Computed values

Rh thermal ALD on Rh(111) with Rh(acac)3 as precursor, O<sub>2</sub> as first co-reactant and CH<sub>3</sub>OH as second co-reactant, doses: 10 Pa for 2 s then 100 Pa for 10 s then 100 Pa for 10 s, with 5 s purges, acac: acetylacetonate | a mean-field microkinetic model on rev-vdW-DF2 (worse than guessing on published processes) (remark: this model missed its lab check; the model has no sink for the precursor's carbon, so any that stays limits growth; no sign that the precursor is stable; rests on which adsorbates are assumed to crowd each other; the precursor may go on decomposing, so the real window may end far lower; the film may be impure) | highest temperature of the ALD window (scanned from 50 to 400 °C) 400 °C
thermal ALD of Ru on Ru(0001) from Ru(trimethylenemethane)(CO)<sub>3</sub>, followed by O<sub>3</sub>, doses: 10 Pa for 2 s then 100 Pa for 10 s, with 5 s purges, tmm: trimethylenemethane | a mean-field microkinetic model on rev-vdW-DF2 (worse than guessing on published processes) (remark: this model missed its lab check; the model has no sink for the precursor's carbon, so any that stays limits growth; no sign that the precursor is stable; rests on which adsorbates are assumed to crowd each other; the precursor may go on decomposing, so the real window may end far lower; the film may be impure) | highest temperature of the ALD window (scanned from 50 to 400 °C) 375 °C